{"formula": "Na₂TlPO₄", "sg": "I-42m, tetragonal", "xc": "SevenNet-l3i5 (machine-learned potential)", "elastic constant C44 [GPa]": 16.31, "Poisson's ratio (Hill average)": 0.344, "longitudinal speed of sound in a polycrystal [km/s]": 3.858, "transverse speed of sound in a polycrystal [km/s]": 1.880, "elastic Debye temperature [K]": 253.3}
{"formula": "MgYRh", "sg": "P-62m, hexagonal", "xc": "PET-OMAD-S (machine-learned potential)", "elastic constant C44 [GPa]": 47.88, "Poisson's ratio (Hill average)": 0.313, "longitudinal speed of sound in a polycrystal [km/s]": 4.676, "transverse speed of sound in a polycrystal [km/s]": 2.440, "elastic Debye temperature [K]": 299.5}
{"formula": "Ti₂FePtSb₂", "sg": "I-42d, tetragonal", "xc": "MACE-MPA-0 (machine-learned potential)", "elastic constant C44 [GPa]": 43.84, "Poisson's ratio (Hill average)": 0.360, "longitudinal speed of sound in a polycrystal [km/s]": 5.001, "transverse speed of sound in a polycrystal [km/s]": 2.338, "elastic Debye temperature [K]": 298.4}
{"formula": "YScGa", "sg": "P4/nmm, tetragonal", "xc": "PET-MAD-S 1.6 (machine-learned potential)", "elastic constant C44 [GPa]": 39.41, "Poisson's ratio (Hill average)": 0.269}
{"formula": "Rb2NaMnH6", "sg": "P-3m1", "xc": "DFT-PBEsol", "elastic constant C44 [GPa]": 4.42, "Poisson's ratio (Hill average)": 0.231, "longitudinal speed of sound in a polycrystal [km/s]": 3.118, "transverse speed of sound in a polycrystal [km/s]": 1.844, "elastic Debye temperature [K]": 235.5}
{"formula": "Ni4Co8PdPt3", "sg": "P3m1", "xc": "EAM (force field)", "elastic constant C44 [GPa]": 52.05, "highest zone-centre vibration of the computed cell [cm⁻¹]": 296.9, "energy of mixing from NiCo2Pd and NiCo2Pt in the P3m1 structure [meV/atom]": 10.01, "Poisson's ratio (Hill average)": 0.358, "longitudinal speed of sound in a polycrystal [km/s]": 4.648, "transverse speed of sound in a polycrystal [km/s]": 2.184}
{"formula": "Mg3AuAg2", "sg": "P4/mmm", "xc": "PET-OMAD-S (machine-learned potential)", "elastic constant C44 [GPa]": 52.40, "Poisson's ratio (Hill average)": 0.323, "longitudinal speed of sound in a polycrystal [km/s]": 3.803, "transverse speed of sound in a polycrystal [km/s]": 1.944, "elastic Debye temperature [K]": 249.7}
{"formula": "Sc2Rh4Pt2B", "sg": "I4/mmm", "xc": "SevenNet-0 (machine-learned potential)", "elastic constant C44 [GPa]": 28.68, "Poisson's ratio (Hill average)": 0.406, "longitudinal speed of sound in a polycrystal [km/s]": 4.580, "transverse speed of sound in a polycrystal [km/s]": 1.819, "elastic Debye temperature [K]": 249.1}